With HSE12, we obtain for Hf2MnRu [Fm-3m] (at the lattice parameters of Ta2MnRu) a mean density of states in a window of roughly ±0.2 eV centred on EF of 0.313 states/eV per atom and a maximum spin magnetic moment on a single atom of 0.067 μB.

Calculations on wolframite-type zinc molybdate (-1.5% biaxial strain parallel to (100)) with hybrid DFT (HSE06) yield a lowest zone-center optical phonon frequency (negative if imaginary) of 88.60 cm-1.

With DFT (PBEsol), we obtain for Ba2AuAs [R3m] a volume per atom of 36.3 A^3/atom.

Calculations on lithium gallium telluride [R-3m] with PET-MAD-S 1.6 (machine-learned potential) yield an elastic modulus C44 of 25.22 GPa, a Voigt-Reuss-Hill Poisson ratio ν_VRH of 0.263, an aggregate compressional wave velocity VP of 3.359 km s⁻¹, a transverse acoustic velocity vT in polycrystalline form of 1.906 km s⁻¹ and a Debye characteristic temperature from elastic data of 216.8 K.

With B1WC, we obtain for C2S [C2/c] a calculated Eg (direct) of 6.133 eV.

Calculations on SrPdZnAl2 [I4mm] with PET-OMat-S (machine-learned potential) yield a Hill-averaged shear modulus GH of 24.78 GPa, a Young's modulus (Voigt–Reuss–Hill average) of 65.14 GPa, an elastic modulus C11 of 81.40 GPa, an elastic modulus C12 of 40.17 GPa, an elastic modulus C13 of 49.69 GPa and an elastic modulus C33 of 87.59 GPa.

Calculations on CuGePS [R3m] with HSEsol yield a volume per atom of 18.4 A^3/atom.

Calculations on Pt2NiZn [Cmmm] with PET-OMat-S (machine-learned potential) yield a volume per atom of 13.9 A^3/atom.